Within DFT-r2SCAN, tetragonal ordered MgIn0.5Ga4.5 (space group P4/mmm) is found to have an electronic DOS at the Fermi energy of 0.34 per eV per atom. Within DFT-r2SCAN, orthorhombic Sr-Ir-Zn compound SrIr2Zn5 (space group Immm) is found to have an electronic DOS at the Fermi energy of 0.35 per eV per atom. Within DFT-r2SCAN, cubic molybdenum manganese nitride Mo3Mn3N (space group Fd-3m) is found to have an electronic DOS at the Fermi energy of 0.40 per eV per atom. Within DFT-r2SCAN, hexagonal Y-Mg-Ru compound Y10Mg3Ru (space group P63/mmc) is found to have an electronic DOS at the Fermi energy of 0.91 per eV per atom. Within r²SCAN+rVV10, monoclinic La6Sb3As2P (space group C2/m) is found to have an electronic DOS at the Fermi energy of 0.066 per eV per atom. orthorhombic AuGeS (space group Pca21) was studied in DFT-r2SCAN, where its electronic DOS at the Fermi energy equals 0.29 per eV per atom. Within DFT-r2SCAN, YPt4Al3 (space group R-3m) is found to have an electronic DOS at the Fermi energy of 0.22 per eV per atom. orthorhombic manganese iron rhodium arsenide Mn3FeRh2As3 (space group Amm2) was studied in DFT-r2SCAN, where its electronic DOS at the Fermi energy equals 0.45 per eV per atom. Within DFT-r2SCAN, Y2ThSi4 (space group Immm) is found to have an electronic DOS at the Fermi energy of 0.36 per eV per atom. orthorhombic scandium iridium carbide Sc3IrC4 (space group Immm) was studied in DFT-r2SCAN, where its electronic DOS at the Fermi energy equals 0.28 per eV per atom. orthorhombic Ca-Ir-Ga compound Ca2Ir5Ga4 (space group Fmmm) was studied in DFT-r2SCAN, where its electronic DOS at the Fermi energy equals 0.65 per eV per atom. Within DFT-r2SCAN, orthorhombic Ba-Cu compound Ba3Cu11 (space group Immm) is found to have an electronic DOS at the Fermi energy of 0.40 per eV per atom. tetragonal vanadium technetium silicide V5TcSi2 (space group P-4m2) was studied in DFT-r2SCAN, where its electronic DOS at the Fermi energy equals 0.45 per eV per atom. Within DFT-r2SCAN, Cu2Al (space group P-3m1) is found to have an electronic DOS at the Fermi energy of 0.23 per eV per atom. Within DFT-r2SCAN, tetragonal calcium nickel iridium phosphide Ca2Ni3IrP4 (space group P-4m2) is found to have an electronic DOS at the Fermi energy of 0.40 per eV per atom. tetragonal magnesium manganese phosphide MgMnP (space group P4/nmm) was studied in DFT-r2SCAN, where its electronic DOS at the Fermi energy equals 0.39 per eV per atom.